Formula  Symmetry  Case  Theory  Remark  Result
In2N3Y  P-3m1  -  PET-MAD-S 1.6 (machine-learned potential)  -  lowest Γ-point phonon frequency excluding acoustic modes (imaginary reported as negative) 104.0 1/cm
GeSe  -  atomically thin sheet, under an in-plane biaxial strain of +3%  PET-OMat-S (machine-learned potential)  -  lowest Γ-point phonon frequency excluding acoustic modes (imaginary reported as negative) 69.51 1/cm
I6Na2PbSn  P4/mmm  -  PET-MAD-S 1.6 (machine-learned potential)  -  lowest Γ-point phonon frequency excluding acoustic modes (imaginary reported as negative) -89.41 1/cm
HfO6Pb2Zr  Cm  -  GGA-PBE  -  lowest Γ-point phonon frequency excluding acoustic modes (imaginary reported as negative) 30.42 1/cm; mean high-frequency relative permittivity 5.820; isotropically averaged refractive index n(λ → ∞) 2.412
cubic perovskite O3PbZr  -  -  PET-OMat-S (machine-learned potential)  -  lowest Γ-point phonon frequency excluding acoustic modes (imaginary reported as negative) -128.4 1/cm
Ruddlesden-Popper O4Sr2Ti  I4/mmm  +1.5% (100) biaxial strain  r²SCAN  doubtful  lowest Γ-point phonon frequency excluding acoustic modes (imaginary reported as negative) 54.49 1/cm
GePtRuSi  Pmc21  -  MACE-MPA-0 (machine-learned potential)  -  lowest Γ-point phonon frequency excluding acoustic modes (imaginary reported as negative) 72.05 1/cm
2H-AlCuO2  P63/mmc  -  GGA-PBEsol  -  lowest Γ-point phonon frequency excluding acoustic modes (imaginary reported as negative) 73.00 1/cm